Computed values

With DFT-r2SCAN, we obtain for TiAuF6 [Fm-3m] (on the lattice of HfAuF6) a calculated energy band gap of 0.00 eV.

With vdW-DF3-opt2, we obtain for Ta4AlSn [I422] (on the lattice of Ta4AlGe) a density of states N(E) averaged over approximately EF ± 0.2 eV of 0.660 states/eV per atom.

Calculations on MgFeCl6 [R-3] with DFT-PBEsol (remark: doubtful) yield an E_form of -1.03 eV atom⁻¹.

Calculations on Ta6CrOsRu4 [Immm] (at 6 GPa) with r2SCAN+SOC yield a density of states N(E) averaged over approximately EF ± 0.4 eV of 0.797 states/eV per atom.